Simulation summary

Formula & Space group & Theory & Mean atomic volume [Å^3/atom] \\
\hline
CaGe2Si2 & P63/mmc & DFT (PBEsol) & 19.9 \\